{"formula": "orthorhombic In5Ir2Ba", "sg": "Immm", "case": "(100) slab, t_film = 10.9 Å", "xc": "optPBE-vdW", "remark": "doubtful: it includes the strain energy of another functional's geometry", "surface energy γ [J/m^2]": 0.84}
{"formula": "tetragonal AlNi4", "sg": "I4/m", "case": "(001) slab, t_film = 3.5 Å", "xc": "DFT-r2SCAN", "surface energy γ [J/m^2]": 2.44}
{"formula": "cubic SnInAg", "sg": "F-43m", "case": "(110) slab, t_film = 9.3 Å", "xc": "DFT-HSE06", "remark": "doubtful: it includes the strain energy of another functional's geometry", "surface energy γ [J/m^2]": 0.47}
{"formula": "tetragonal ZnRh5Fe4", "sg": "P4/mmm", "case": "(110) slab, t_film = 8.4 Å", "xc": "DFT-HSE06", "remark": "doubtful: it includes the strain energy of another functional's geometry", "surface energy γ [J/m^2]": 2.13}
{"formula": "tetragonal ThCl4 (thorium chloride)", "sg": "I41/a", "case": "(100) slab, t_film = 9.7 Å", "xc": "r2SCAN+D4", "surface energy γ [J/m^2]": 0.25}
{"formula": "Ba3ZnN2O", "sg": "P4/mmm", "case": "(110) surface, 8.6 Å film", "xc": "r2SCAN+SOC", "surface energy γ [J/m^2]": 0.43}
{"formula": "orthorhombic Ir3W", "sg": "Pmmn", "case": "(001) slab, t_film = 9.6 Å", "xc": "DFT-HSE06", "remark": "doubtful: it includes the strain energy of another functional's geometry", "surface energy γ [J/m^2]": 3.25}
{"formula": "cubic AlNiP", "sg": "F-43m", "case": "(110) slab, t_film = 15.4 Å", "xc": "MACE-MPA-0 (machine-learned potential)", "surface energy γ [J/m^2]": 0.94}
{"formula": "monoclinic HfCu2Tl2S4", "sg": "C2/m", "case": "(010) slab, t_film = 3.7 Å", "xc": "DFT (LDA)", "remark": "doubtful: it includes the strain energy of another functional's geometry", "surface energy γ [J/m^2]": 0.54}
{"formula": "tetragonal SnCa3Se4", "sg": "P4/mmm", "case": "(110) slab, t_film = 8.8 Å", "xc": "DFT-r2SCAN", "surface energy γ [J/m^2]": 0.41}
{"formula": "monoclinic Bi2Pd4Ca3", "sg": "C2/m", "case": "(110) slab, t_film = 8.4 Å", "xc": "HSEsol+SOC", "remark": "doubtful: it includes the strain energy of another functional's geometry", "surface energy γ [J/m^2]": 0.92}
{"formula": "tetragonal GaV4Ge", "sg": "P4/mmm", "case": "(101) slab, t_film = 11.7 Å", "xc": "DFT-r2SCAN", "remark": "doubtful", "surface energy γ [J/m^2]": 2.20}
{"formula": "hexagonal AlRuZr4C2", "sg": "P-6m2", "case": "(11-20) slab, t_film = 6.5 Å", "xc": "DFT-r2SCAN", "surface energy γ [J/m^2]": 1.95}
{"formula": "Ba3Si2As4", "sg": "C2/c", "case": "(001) surface, 9.7 Å film", "xc": "DFT-HSE06", "surface energy γ [J/m^2]": 0.36}
{"formula": "trigonal RuVBaO6", "sg": "P312", "case": "(11-20) slab, t_film = 7.7 Å", "xc": "DFT-PBEsol", "remark": "not the ground state", "surface energy γ [J/m^2]": 0.30}
{"formula": "tetragonal Pd3Mo", "sg": "I4/mmm", "case": "(100) slab, t_film = 3.8 Å", "xc": "vdW-DF3-opt2", "surface energy γ [J/m^2]": 2.28}
{"formula": "tetragonal Pd2BaGeAs", "sg": "I4/mmm", "case": "(100) slab, t_film = 8.8 Å", "xc": "DFT-HSE06", "remark": "doubtful: it includes the strain energy of another functional's geometry", "surface energy γ [J/m^2]": 0.92}
{"formula": "YRuSb2", "sg": "P4/nmm", "case": "(101) surface, 11.8 Å film", "xc": "r2SCAN+SOC", "surface energy γ [J/m^2]": 0.99}
{"formula": "La2PdNiCu", "sg": "P21/m", "case": "(010) surface, 4.1 Å film", "xc": "DFT-PBEsol", "surface energy γ [J/m^2]": 1.11}
{"formula": "hexagonal VNbCSn", "sg": "P-6m2", "case": "(11-20) slab, t_film = 6.3 Å", "xc": "DFT-HSE06", "remark": "doubtful: it includes the strain energy of another functional's geometry", "surface energy γ [J/m^2]": 2.07}
{"formula": "trigonal In2ZnLa3", "sg": "P-3m1", "case": "(10-10) slab, t_film = 4.7 Å", "xc": "MACE-MPA-0 (machine-learned potential)", "surface energy γ [J/m^2]": 0.78}
{"formula": "tetragonal Zn3Au2Ni", "sg": "P4/mmm", "case": "(110) slab, t_film = 8.5 Å", "xc": "DFT-HSE06", "remark": "doubtful: it includes the strain energy of another functional's geometry", "surface energy γ [J/m^2]": 1.05}
{"formula": "tetragonal RuTa8", "sg": "I4/mmm", "case": "(110) slab, t_film = 13.8 Å", "xc": "rev-vdW-DF2", "remark": "doubtful: it includes the strain energy of another functional's geometry", "surface energy γ [J/m^2]": 2.83}
{"formula": "tetragonal AlGa2MgCa", "sg": "I-4m2", "case": "(100) slab, t_film = 10.6 Å", "xc": "DFT-r2SCAN", "surface energy γ [J/m^2]": 1.04}
{"formula": "trigonal Sr3SSe2", "sg": "P-3m1", "case": "(11-20) slab, t_film = 8.7 Å", "xc": "DFT-PBEsol", "surface energy γ [J/m^2]": 0.80}
{"formula": "tetragonal ordered In0.2Al0.8N", "sg": "I-4", "case": "(100) slab, t_film = 3.5 Å", "xc": "PET-OMat-S (machine-learned potential)", "surface energy γ [J/m^2]": 3.00}
{"formula": "rhombohedral Ga4InPAs4", "sg": "R3m", "case": "(11-20) slab, t_film = 8.1 Å", "xc": "r2SCAN+D3(BJ)-ATM", "remark": "doubtful: it includes the strain energy of another functional's geometry", "surface energy γ [J/m^2]": 0.75}
{"formula": "hexagonal CoTa", "sg": "P63/mmc", "case": "(10-10) slab, t_film = 4.3 Å", "xc": "DFT-PBEsol", "surface energy γ [J/m^2]": 3.22}
{"formula": "orthorhombic Hg2CdS2Se", "sg": "Cmc21", "case": "(010) slab, t_film = 7.3 Å", "xc": "PBEsol+D3(BJ)", "remark": "doubtful: it includes the strain energy of another functional's geometry", "surface energy γ [J/m^2]": 0.56}
{"formula": "hexagonal GaMo4GeC2", "sg": "P-6m2", "case": "(11-20) slab, t_film = 6.2 Å", "xc": "DFT-r2SCAN", "surface energy γ [J/m^2]": 2.22}
{"formula": "rhombohedral InMg2N", "sg": "R-3m", "case": "(11-20) slab, t_film = 9.6 Å", "xc": "DFT-r2SCAN", "surface energy γ [J/m^2]": 1.18}
{"formula": "CsAsH", "sg": "C2/m", "case": "(010) surface, 11.3 Å film", "xc": "DFT-PBEsol", "surface energy γ [J/m^2]": 0.36}